Crystal	Symmetry	Functional	V/N [A^3/atom]
triclinic Y13Mg2	P-1	DFT-r2SCAN	32.0